Computed values

formula; case; method; remark; ⁷¹Ga NMR quadrupolar coupling parameter C_Q [MHz]; quadrupole asymmetry parameter η
amorphous InGaZnO4 with a low mass density of 5.24 g cm⁻³; "Ga atom (with a share of the trapped electrons; neighbours O at 1.93, 2.02 and 2.05 Å; nearest metal Zn at 2.47 Å; 1.67 Å from the defect) at an O vacancy holding one H (charge -1; as H on metal; the missing O was bonded to 2 Ga and 1 Zn; nearest metals Zn at 1.5 Å, Ga at 1.7 Å, Ga at 2.1 Å, In at 3.3 Å and In at 3.8 Å)"; r2SCAN; "such values missed their lab check; a learned potential made the glass; metals trap two of the electrons, and in HSE06 such forms are almost never as stable as charge +1"; -33.6; 0.25